Simulation summary

A nickel-for-titanium substitution in anatase (TiO2) (charge -1, spin 1/2, about D2d symmetry, nucleus: Ni with 6 O at 1.85 to 1.99 Å, part of the defect and with the most spin) was studied in DFT-HSE06 (remark: transition-metal guests' couplings missed their lab check; the orbital term is left out, and may be large), where its dipolar hyperfine parameter T for ⁶¹Ni (A∥ = A_iso + 2T) equals 76.8 MHz.